Computed values

With LAK on r2SCAN geometries, we obtain for an In atom (bonded to 5 O at 2.04 to 2.25 Å) in InGaZnO4 (amorphous, quench rate = 270 K/ps) (non-defective cell, melt-quench realization 3) (remark: such values missed their lab check, which had only other elements; a learned potential made the glass) a ¹¹⁵In quadrupolar coupling constant C_Q of -212 MHz.